Pt8W (space group No. 139) was studied in DFT (PBEsol), where its calculated band gap equals 0.00 eV. Within rSCAN, Ag2Cu3In (space group No. 189) (remark: doubtful: it includes the strain energy of another functional's geometry) is found to have a formation energy of 0.09 eV/atom. zinc hexafluorotitanate (space group No. 225) was studied in SevenNet-0 (machine-learned potential), where its lowest optical phonon at the zone centre (negative if imaginary) equals -34.79 cm⁻¹. CuMoV2 (space group No. 129) was studied in r2SCAN+D3(BJ), where its density of states within about 0.2 eV of the Fermi level equals 0.614 states/eV per atom.